Ir on B's site in Al7BN8 [Cm] (an ordered alloy) was studied in DD-RSH-CAM, where its Ir–N nearest-neighbour bond length for charge -1 equals 2.15 Å, its displacement of Ir from the lattice site in charge state -1 equals 0.07 Å, its Ir–N nearest-neighbour bond length for charge -2 equals 2.16 Å, its displacement of Ir from the lattice site in charge state -2 equals 0.33 Å, its Ir–N nearest-neighbour bond length for charge -3 equals 2.20 Å and its displacement of Ir from the lattice site in charge state -3 equals 0.53 Å.

Within r²SCAN, a Zn atom (bonded to 4 O; 2.90 Å from the defect) at interstitial H (charge +1; as a hydroxyl; nearest metals Zn at 2.4 Å, Zn at 2.5 Å, In at 2.6 Å, In at 2.9 Å and Zn at 2.9 Å) in amorphous indium zinc oxide with an atomic In:Zn ratio of 1:3 (remark: such values missed their lab check; a learned potential made the glass; includes a lasting rearrangement of the glass; the sign means little, as η is near 1) is found to have a ⁶⁷Zn quadrupolar coupling constant C_Q of -17.9 MHz and a quadrupole asymmetry parameter η of 0.99.

Within PBE0-D3(BJ)//ωB97X-D3(BJ), the protolytic cleavage of a ligand from NbBr5 by CH3CH(CH3)OH yielding Nb(CH3CH(CH3)O)Br4 and HBr in the gas phase (remark: the same calculation in ωB97M-V missed its lab check on transition metals' reaction enthalpies) is found to have a H(products) − H(reactants) at 298 K of -41.1 kJ/mol.

F on O's site in amorphous In-Ga-Zn oxide (In:Ga:Zn = 3:2:1) was studied in r²SCAN (remark: a learned potential made the glass; not checked against measurements; a lower hop is often missed; one hop doesn't show how mobile it is), where its SD of the lowest hop barrier over sites, F hopping at charge +1 equals 0.48 eV.

N incorporated on the O sublattice neighboring Y incorporated on the Hf sublattice in HfZrO4 [Pc] (polar orthorhombic phase, Hf and Zr in alternate (001) planes, charge 0, on the O site with 2 Zr at 2.04 to 2.16 Å and 1 Hf at 2.13 Å) was studied in r²SCAN (remark: such values missed their lab check, which had only other elements), where its Zr 3d initial-state CLS (binding-energy scale, perfect-crystal reference) of one atom at a distance of 2.6 Å from the defect centre equals -0.30 eV, its Zr 3d initial-state CLS (binding-energy scale, perfect-crystal reference) of one atom at a distance of 2.8 Å from the defect centre equals -0.20 eV and its Hf 4f initial-state CLS (binding-energy scale, perfect-crystal reference) of one atom at a distance of 3.1 Å from the defect centre equals -0.12 eV.

dissociation of adsorbed SiCl2 into SiCl* and Cl* on the Ni/Si-terminated (111) surface of NiSi at a Cl precoverage of 3.5 nm⁻² (1.16 nm² cell) was studied in harmonic transition-state theory on optB88-vdW//rev-vdW-DF2 (remark: the same calculation in rev-vdW-DF2 missed its lab check on clean surfaces' barriers; the saddle has no imaginary mode on a rigid slab; the surface itself rearranges), where its log10 of the rate constant of the forward reaction in s⁻¹ at 200 °C equals 9.4, its log10 of the rate constant of the forward reaction in s⁻¹ at 300 °C equals 9.9, its log10 of the rate constant of the forward reaction in s⁻¹ at 400 °C equals 10.3 and its log10 of the reverse rate coefficient in s⁻¹ per surface site at 300 °C, for unit coverages of the reacting species equals 4.8.

Within DD-PBE0 on HSE06 geometries, Si incorporated on the Ga sublattice neighboring a Ga vacancy in zinc-blende GaP [F-43m] (charge 0, spin 1, about Cs symmetry, nucleus: Ga with 4 P at 2.35 to 2.38 Å, 2.35 Å from the atom with the most spin, mean of 2 alike) (remark: the isotropic part lacks core polarization) is found to have a ⁶⁹Ga isotropic hyperfine coupling of -19.8 MHz and a b(⁶⁹Ga) (axial hf term, A∥ = a + 2b) of 1.79 MHz.

Within HSE06 ΔSCF on r2SCAN+rVV10 geometries, a C atom (bonded to 3 H and C; one of 6 alike) of intact adsorbed Al(iBu)3 on (101)-oriented α-cristobalite SiO2 with a single-silanol surface concentration of 4.9 × 10¹⁴ cm⁻² (coverage 0.61 per nm²) (remark: not checked against measurements) is found to have a core-level C 1s binding-energy shift (relative to C bonded to 3 H and C in gaseous Al(iBu)3, a mean over 6 such atoms) of -0.69 eV.

Within r²SCAN, a Zn atom (bonded to 4 O; 3.35 Å from the defect) at an O vacancy holding one H (charge -1; as H on metal; the missing O was bonded to 3 Ga; nearest metals Ga at 1.5 Å, Ga at 1.5 Å, Ga at 1.8 Å, Ga at 3.3 Å and Ga at 3.5 Å) in amorphous gallium zinc oxide with an atomic Ga:Zn ratio of 5:1 (remark: not checked against measurements; a learned potential made the glass; metals trap two of the electrons; without the cell's charged background, about 0.2 eV higher per unit of positive charge; with the core hole its sign may differ) is found to have an initial-state contribution to the Zn 1s binding energy shift from the average over Zn atoms in the defect-free film of 0.33 eV and an initial-state Zn 1s core-level binding energy shift relative to the same atom in the defect-free structure of -0.02 eV.

Within r²SCAN, an O atom (bonded to 1 In, 1 Ga and 2 Zn; 3.21 Å from the defect) at an O vacancy (charge 0; the missing O was bonded to 2 In and 2 Zn; nearest metals Zn at 1.6 Å, Zn at 1.7 Å, In at 2.0 Å, In at 2.3 Å and Ga at 3.3 Å) in amorphous InGaZnO_x (In/Ga/Zn molar ratio 5/1/3) (remark: such values missed their lab check; a learned potential made the glass; the structure isn't a minimum in HSE06) is found to have an oxygen-17 quadrupolar coupling C_Q of -2.85 MHz and a quadrupole asymmetry parameter η of 0.43.

Ga on Al's site next to a vacancy of N in wurtzite AlN [P63mc] (charge 0, spin 1/2, about C1 symmetry, nucleus: Ga with 3 N at 1.97 to 2.00 Å, part of the defect and with the most spin) was studied in DD-PBE0 on HSE06 geometries (remark: the sign means little, as η is near 1), where its CQ(⁶⁹Ga) equals 9.82 MHz.

Within transition-state theory on PBEsol with r2SCAN+rVV10's prefactor, a single Bi adatom at an A step (with a square microfacet) of Os(0001) (remark: the same calculation in r2SCAN+rVV10 missed its lab check on barriers) is found to have a rate constant k(25 °C) per path for descent of the step by hopping of 1e+09 s⁻¹, a rate constant k(100 °C) per path for descent of the step by hopping of 4.1e+09 s⁻¹, a rate constant k(250 °C) per path for descent of the step by hopping of 2e+10 s⁻¹ and a rate constant k(400 °C) per path for descent of the step by hopping of 4.9e+10 s⁻¹.

Within rev-vdW-DF2 on r2SCAN+rVV10 geometries, a single P atom on suspended monolayer h-BN with a tetravacancy formed by removing one N and its three nearest neighbours, its 6 edge atoms substituted by O (remark: barely checked against measurements) is found to have a binding energy Eb at the lowest-energy site (with respect to the isolated atom, positive for binding) of 0.19 eV and a deepest-site energy with respect to the adsorbed atom on the undefected layer of -0.03 eV.

An In atom (bonded to 6 O; 2.88 Å from the defect) at interstitial H (charge +1; as a hydroxyl; nearest metals Zn at 2.4 Å, Zn at 2.6 Å, In at 2.7 Å, In at 2.9 Å and In at 2.9 Å) in amorphous In-Zn oxide (In:Zn = 2:1) was studied in LAK on r2SCAN geometries (remark: such values missed their lab check, which had only other elements; a learned potential made the glass), where its ¹¹⁵In quadrupolar coupling constant C_Q equals -229 MHz.

A free-standing 1.83 nm thick (001) film of ZrSi2 [Cmcm] (10 atomic layers, 300 K, current along [100]) was studied in PBEsol + non-self-consistent spin-orbit coupling on rescaled r2SCAN geometries (remark: not checked against measurements), where its G_ball/W equals 5.89 G₀/nm, its ballistic electrical conductance divided by cross-section area equals 0.251 ×10¹⁵ S/m², its Sharvin conductance per unit area relative to the bulk value equals 0.740 and its bulk-normalized conductivity (CRTA, same τ as bulk) equals 0.467.

Within LDA, perovskite BaTiO3 with 2 K on the Ba site and 2 Nb on the Ti site in 8 formula units (one quasi-random cell, stress-free, space group Cm, pseudocubic axes a ≤ b ≤ c, single domain at 0 K and fixed strain) (remark: the same calculation in r2SCAN+rVV10 missed its lab check; seems to include a switch that may be irreversible; the cell is polar, so this may be a frozen ferroelectric's response) is found to have a differential permittivity along b averaged over fields from −1 to +1 MV/cm of 196, an induced polarization along b at 1 MV/cm (stiffer sense) of 7.63 μC cm⁻², an energy-storage density W at E = 1 MV/cm (E ∥ b, stiffer polarity) of 3.55 J/cm³, an induced polarisation along the b axis at 1 MV/cm (softer polarity) of 26.96 μC cm⁻² and a dielectric energy density at 1 MV/cm applied in the more easily polarised sense of the b axis of 7.77 J/cm³.

Within HSE06 on r2SCAN geometries, an O atom (bonded to 2 In and 2 Zn; 2.98 Å from the defect) at an O vacancy holding two H (charge +2; as one H on metal and a hydroxyl; the missing O was bonded to 2 In and 2 Zn; nearest metals In at 1.9 Å, Zn at 2.1 Å, Zn at 2.2 Å, Ga at 3.1 Å and In at 3.2 Å) in amorphous InGaZnO_x (In/Ga/Zn molar ratio 1/1/4) (remark: such values missed their lab check; a learned potential made the glass) is found to have an oxygen-17 quadrupolar coupling C_Q of -3.75 MHz.

Pt on a lattice site in diamond-cubic Ge [Fd-3m] (at the measured lattice, charge -1, spin 1/2, about Cs symmetry, nucleus: Pt with 4 Ge at 2.37 to 2.39 Å, part of the defect and with the most spin) was studied in HSE (remark: transition-metal guests' couplings missed their lab check; sensitive to the k-mesh; much of the isotropic part may be the PAW potential's error; rough, as it's sensitive to the k-mesh; the orbital term is left out, and may be large), where its platinum-195 hyperfine interaction principal value of least magnitude equals 186 MHz, its platinum-195 hyperfine interaction principal value of second-largest magnitude equals -344 MHz, its platinum-195 hyperfine interaction principal value of largest magnitude equals -590 MHz and its core contribution to the ¹⁹⁵Pt Fermi-contact term (A1c) equals -216 MHz.

a slab model of the orthorhombic Pca21 HfO2 (111) surface (free-standing, 10 cation layers) (polar axis c, bare) was studied in r2SCAN+rVV10 (remark: not checked against measurements), where its mean nearest-neighbor cation–anion distance in cation layer 1 from the polarization's positive face equals 2.104 Å, its mean nearest-neighbor cation–anion distance in cation layer 2 from the polarization's positive face equals 2.122 Å, its mean nearest-neighbor cation–anion distance in cation layer 3 from the polarization's positive face equals 2.123 Å, its mean nearest-neighbor cation–anion distance in cation layer 4 from the polarization's positive face equals 2.123 Å, its mean nearest-neighbor cation–anion distance in cation layer 5 from the polarization's positive face equals 2.123 Å and its mean nearest-neighbor cation–anion distance in cation layer 6 from the polarization's positive face equals 2.123 Å.

MoCp2Cl2 adsorbed on Mo(110) precovered with 6.8 Cl per nm² (1.75 nm² cell) was studied in rev-vdW-DF2 (remark: an adsorbed state may be short-lived), where its shortest Cl-Mo distance (adsorbate Cl, surface Mo) equals 2.53 Å, its d_max(Mo-C) within the adsorbate equals 2.39 Å, its longest carbon-carbon bond length in the adsorbate equals 1.44 Å and its d_max(Mo-Cl) within the adsorbate equals 2.64 Å.

Within DD-RSH-CAM, Zr incorporated on the Ca sublattice in CaF2 [Fm-3m] (remark: less sure for a partly filled d or f shell; the host's gap may be too wide) is found to have an ε(0/2−) − Ev of 12.10 eV and an Ec − ε(0/2−) of 1.24 eV.

one Si atom on free-standing graphene with a single C vacancy whose 3 rim atoms are replaced by N was studied in r2SCAN+rVV10 (remark: r2SCAN+rVV10 missed the one such barrier measured), where its energy at the permeation saddle point (free-atom limit taken as zero) equals -3.57 eV and its transmission transition-state energy referenced to the adsorbed atom on the undefected layer equals -3.00 eV.

A Ga antisite on the As site neighboring Si incorporated on the As sublattice in cubic GaAs (in its lowest form at each charge) was studied in HSE (remark: it may have changed its form), where its change in defect formation energy at -2% biaxial strain in the (001) plane, most favorable orientation, charge state -1, Fermi level at the VBM equals -192 meV.

A free-standing (112) slab, 1.13 nm thick, of NbAs [I41md] (10 atomic layers, unlike faces with the top one Nb-terminated, with 3.2 Cl atoms/nm² adsorbed in an ordered layer on the top face, 300 K, current along [1-10], by projection on atomic spheres) was studied in r²SCAN (remark: magnetic here, unlike the bulk, perhaps spuriously; functionals differ widely on its moments; very sensitive to the Fermi level), where its fraction of the ballistic conductance carried by the adsorbed Cl atoms equals 1.0 %, its relative contribution of atomic layer 1 from the top (niobium) to the ballistic conductance equals 33.1 %, its relative contribution of atomic layer 2 from the top (arsenic) to the ballistic conductance equals 4.3 %, its relative contribution of atomic layer 3 from the top (niobium) to the ballistic conductance equals 10.3 %, its relative contribution of atomic layer 4 from the top (arsenic) to the ballistic conductance equals 1.1 % and its relative contribution of atomic layer 5 from the top (niobium) to the ballistic conductance equals 8.4 %.

Within PBEsol with a finer k-mesh on r2SCAN+rVV10 geometries, the W/o-HfO2/W stack in short circuit ((001)-oriented Pca2_1 film, (110)-oriented metal) (10 cation planes thick, bcc W strained to fit the film, abrupt single-domain model, polarization counted from cubic fluorite) (remark: the same calculation in HSE06 missed its lab check) is found to have an electron injection barrier at the electrode from which the polarization points away of 1.59 eV, an electron injection barrier at the electrode to which the polarization points of 2.04 eV, an EF − EV at the interface that the polarisation points away from of 2.80 eV and a hole barrier height for polarization directed toward the interface of 2.35 eV.

Within HSE06-D3(BJ)//r2SCAN+rVV10, the reaction Al* + 3 F* + SiI4(g) → Al vacancy + AlF2I(g) + SiFI3(g) at a top Al atom (originally bonded to 6 F) on six-coordinate site of α-AlF3(01-12) (1.92 nm² cell) (remark: r2SCAN+rVV10 missed its lab check on which materials etch) is found to have a total reaction energy per atom removed of 5.14 eV.

Within PBEsol ΔSCF on r2SCAN+rVV10 geometries, a surface Ti atom (bonded to 5 N, and to C of the adsorbate; 0.1 Å below the adsorbate-free surface's top heavy atom) beside the adsorbed product of the step CCTBA → CO* + C11H10Co2O5* (CCTBA dissociates at its Co-C bond) on bare (100) face of TiN (coverage 0.86 per nm²) (remark: its lab check passed, but had no case like this; its calibration, in a metal, may not carry over; the product may have lower forms) is found to have a Ti 2p3/2 binding energy (referenced to the Fermi level, calibrated to one measured line) of 454.65 eV.

the product complex (PC) for the silylation Al(CH3)2Cl(g) + Si2Cl6(g) → Al(SiCl3)(CH3)Cl(g) + SiCl3CH3(g) (singlet) was studied in PW6B95-D3(BJ)//ωB97X-D3(BJ) (remark: not checked against measurements), where its relative enthalpy at 298 K (vs. separated reactants) equals -72.4 kJ/mol.

Within HISS, a Si vacancy with added 2 H near the interface of SiO2 on the polar faces of 4H-SiC (0.7 Å into the 4H-SiC from interface 1, the Si face, (0001), of 4H-SiC against SiO2) (remark: one site in one model; not checked against measurements) is found to have a total energy gain from adding 2 free H atoms, charge state -2 throughout of 8.79 eV and a binding energy (positive if bound) relative to 2 free H atoms (Fermi level at the CBM of 4H-SiC) of 8.36 eV.

Ge incorporated on the Al sublattice neighboring Mg incorporated on the Al sublattice in alpha-Al2O3 [R-3c] (charge +1, spin 1/2, about C1 symmetry) was studied in DD-PBE0 on HSE06 geometries (remark: HSE06, which gave the structure, may spread the hole too far), where its total spin-up minus spin-down population of the Al atoms equals -0.02 electrons, its total spin-up minus spin-down population of the Ge atoms equals 0.00 electrons, its total spin-up minus spin-down population of the Mg atoms equals 0.00 electrons and its total spin-up minus spin-down population of the O atoms equals 1.01 electrons.

An O atom (bonded to 3 Ga; 3.61 Å from the defect) at interstitial H (charge +1; as a hydroxyl; nearest metals Ga at 2.4 Å, Ga at 2.7 Å, Ga at 3.1 Å, Ga at 3.3 Å and Ga at 3.3 Å) in amorphous form of Ga2O3 was studied in HSE06 on r2SCAN geometries (remark: such values missed their lab check; a learned potential made the glass), where its oxygen-17 quadrupolar coupling C_Q equals 6.39 MHz.

Within RPBE//rev-vdW-DF2, the ligand dissociation Co(acac)* → Co* + acac* on the Co/Si termination of CoSi2(110) (acac: acetylacetonate) (remark: the barrier may be too low, as DFT didn't follow the whole path) is found to have a forward activation barrier from the adsorbed reactant of 0.62 eV.